{"formula": "ordered ZrVGe₀.₅Si₀.₅", "sg": "#99", "xc": "PBEsol+DMFT", "largest long-lived d-shell local moment in the paramagnetic state [μB]": 0.169, "maximum instantaneous local moment of a d shell [μB]": 1.860, "ratio of the quasiparticle effective mass to the band mass": 1.201}